Simulation summary

| compound | space group | theory | electron conductivity mass m*_c from the HSE06 band structure [m0] |
|---|---|---|---|
| chalcopyrite MgSiAs2 | I-42d | a thermal average over PBEsol's bands (fitted to HSE06's) | 0.354 |